| Crystal | Case | Theory | Remark | log₁₀ of the upper-bound high-pressure-limit rate coefficient in s⁻¹ at 200 °C | log₁₀ of the upper-bound high-pressure-limit rate coefficient in s⁻¹ at 300 °C | log₁₀ of the upper-bound high-pressure-limit rate coefficient in s⁻¹ at 400 °C |
|---|---|---|---|---|---|---|
| gas-phase reaction Cr(mmp)3 → Cr(mmp)2 + mmp | mmp: 1-methoxy-2-methyl-2-propoxo | a collision-limit estimate on r²SCAN-D4//PBE0-D3(BJ) | not checked against measurements | -13.7 | -7.5 | -3.1 |
| gas-phase reaction InMe2(SH) → InMe2 + SH | - | a collision-limit estimate on PBE0-D3(BJ) | not checked against measurements | -18.9 | -12.6 | -8.1 |